DFT results

LiLaNBr (R3m, no. 160) / DFT (PBEsol) / static dielectric constant: 13.5